Calculated properties

Mg2Hg4Se5S (#8), (100) biaxial strain, ε = -0.75% / HSE06 / lattice parameter along the a axis 7.463 angstrom / lattice constant b 12.74 angstrom / length of lattice vector c 6.952 angstrom / theoretical density 6.421 g/cm³ / mean nearest-neighbor separation 2.558 angstrom / shortest Se nearest-neighbour distance 2.570 angstrom
NbWMoFe (#44) / PBEsol / calculated E_g 0.0 eV